Simulation summary

DFT-r2SCAN gives an O atom (bonded to 2 In, 1 Ga and 1 Zn; 1.67 Å from the defect) at interstitial H (charge +1; as a hydroxyl; nearest metals Ga at 2.5 Å, Ga at 2.6 Å, Ga at 2.7 Å, In at 2.8 Å and Zn at 2.8 Å) in a-InGaZnO4 cooled at a rate of 270 × 10¹² K/s (remark: not checked against measurements; a learned potential made the glass; without the cell's charged background, about 0.2 eV higher per unit of positive charge; with the core hole its sign may differ) an initial-state chemical shift of the O 1s binding energy from its mean in the defect-free film of -0.09 eV and an initial-state contribution to the O 1s binding energy shift, referenced to the same atom with no defect present of 0.16 eV.